DFT results

clean m-HfO₂(1̄11), one impact of a neutral 5 eV O atom, incident along the normal, aimed at a point 0.1 Å from the highest Hf atom, on a line that passes 1.69 Å from O at the top and 0.10 Å from Hf 0.9 Å below the top, slab at 0 K by r2SCAN molecular dynamics (remark: not checked against measurements; the total energy wasn't well conserved; one trajectory, not a mean) → kinetic energy of the scattered O 1.84 eV, E_out/E_in for reflected O 36.7 %